Computed values

r²SCAN+rVV10 gives BaSnI4 [P2/c] a shear modulus of elasticity of 7.4 GPa and a Young's modulus E of 19.9 GPa.
r2SCAN predicts that Y20Al19B18 [P-3m1] has a net magnetization of 0.00 μB/atom.
r2SCAN gives Sr2ZnP2 [Pmmn] a crystallographic density D_x of 3.98 g/cc, a decomposition energy (negative if stable) of -57 meV atom⁻¹ and a cohesive energy E_c of 3.48 eV per atom.
r²SCAN+rVV10 predicts that LiY3SiSe6S [P6_3] has a lowest eigenvalue of the piezoelectric strain tensor d_3jk (field along polar axis 3) of -44.5 pC/N, a k²_max (thickness-shear mode) of 33.6 %, a largest transverse piezoelectric stress coefficient e31,f of a film clamped in plane of 2.31 C/m2 and a highest thin-film figure of merit for energy harvesting (e31,f²/ε) of 22.1 GPa.
r2SCAN gives β-K2CO3 [C2/c] a clamped-ion dielectric permittivity ε(∞) of 2.29, a lowest Γ-point optical vibrational wavenumber of 61 cm⁻¹ and a frequency of the highest optical mode at the Γ point (LO–TO splitting included) of 1513 cm⁻¹.
PBEsol predicts that Ni2GaAl [Fm-3m] has a minimum eigenvalue of the electron-phonon resistivity tensor ρ_e-ph at 300 K of 7.61 μΩ·cm, a ratio of the largest to the smallest principal resistivity of 1.00, a phonon-limited electrical resistivity at 77 K from the Ziman formula of 1.27 μΩ·cm, a temperature coefficient of the phonon-limited resistivity at 300 K of 0.36 % per K, a Drude relaxation time at 300 K of 12.2 fs and a PBEsol plasma energy of 7.26 eV.
r²SCAN+rVV10 gives Sr2Ca3In2N3 [Cmmm] (remark: the magnetic order is undecided) a maximum atomic magnetic moment μ_max of 0.22 Bohr magnetons, a spontaneous magnetization of 0.00 T, an absolute value of the spin polarization at E_F of 0.0 % and a FM stabilisation energy against the most favourable competing order of -1 meV per magnetic atom.
r²SCAN+rVV10 gives LaTe [P6_3/mmc] a net magnetization of 0.00 μB/atom.
r²SCAN+rVV10 gives TlOCl [Pmmn] a net magnetization of 0.00 μB/atom.
HSE06 predicts that MgC2 [P4_2/mnm] has a calculated electronic band gap of 3.72 eV.
r2SCAN gives NaSn2 [P4/nmm] a crystallographic density D_x of 4.63 g/cc, a cohesive energy E_c of 2.65 eV per atom and a DOS(E_F) of 0.245 per eV per atom.
r²SCAN, for the best-conducting or the mean polarisation predicts that PbTaS2 [P6_3/mmc] has a lowest plasmon energy (best-conducting or mean polarization) of 19.01 eV.